compound, system, theory, remark, "log10 uptake-rate ratio, NH-covered TaN vs. SiOCH, at 250 °C", "log10 uptake-rate ratio, NH-covered TaN vs. SiOCH, at 350 °C"
"θ-TaN(0001), with a full layer of NH in the places of the next N versus methylated amorphous SiO2 (a model of SiOCH), with 2.8 Si-CH3 and 1.4 OH per nm²", "initial uptake of bis(ethylcyclopentadienyl)ruthenium with no inhibitor, precursor at 10 Pa", transition-state theory on rev-vdW-DF2//r2SCAN+rVV10 (no better than guessing on published processes), "this method missed its lab check on sticking probabilities; first steps on ideal surfaces, not a film's selectivity; one patch of a glass that a learned potential made; the slab may have a lower form; this approach missed its lab check on selectivity; uptake on SiOCH may be too high", -9.6, -8.5